- low cristobalite (SiO2): PBE+D3 (remark: doubtful: it includes the strain energy of another functional's geometry) relative energy E_rel (reference: P43212 structure) 0.06 meV atom⁻¹